{"formula": "Y₃Zn₂Al₇", "sg": "C2/m", "case": "Lu on the Y site (Lu_Y) (16-fold site), 1 in every 9 substituted", "xc": "r²SCAN+SOC", "DOS near EF (about ±0.4 eV) [states/eV per atom]": 0.331}